Calculated properties

At the HSE06 on r2SCAN geometries level, an In atom (bonded to 5 O; 2.93 Å from the defect) at interstitial H (charge +1; as a hydroxyl; nearest metals Zn at 2.4 Å, Zn at 2.4 Å, In at 2.5 Å, Zn at 2.8 Å and In at 2.9 Å) in amorphous indium gallium zinc oxide with an atomic ratio of In:Ga:Zn = 5:1:6 (remark: such values missed their lab check, which had only other elements; a learned potential made the glass) shows an indium-115 quadrupolar coupling C_Q of 250 MHz.

According to HSE06 (partly with r2SCAN force constants) + T-matrix and Boltzmann transport, substitutional Rh on the Si site (Rh_Si) in beta-SiC (1E20 defects/cc, defect charge +1, free-carrier scattering off) (remark: the same calculation in r2SCAN missed its lab check on dopants that give free carriers; the defect's scattering is probably a little low; may not be converged in the phonon mesh; from a small supercell, whose images affect the defect strongly) has a κ_lat at 300 K with boundary scattering (L = 20 nm) of 31.1 W/(m K), a κ_lat at 300 K with boundary scattering (L = 100 nm) of 68.9 W/(m K) and a κ_lat at 300 K with boundary scattering (L = 1000 nm) of 112 W/(m K).